Computed values

At the the study of adsorption in HSE06 (starting from r2SCAN's structures) level, the (210) surface of La2TiO5 (Pnma) (slab: large) shows an adsorption energy E_ads of OH calculated with the HSE06 hybrid functional of 1.81 eV.